First-principles data

- B diffusion along the coincidence interface of Mo(001) with TiN(001), matched at 8:9 surface cells, rotated by 45°, TiN strained by -0.7% and -0.7%: DFT-PBEsol (remark: the same calculation in r2SCAN missed its lab check; an idealized interface) ΔE_sub of B relative to the most stable B state there 0.00 eV, interstitial boron energy relative to the most stable boron state there 0.08 eV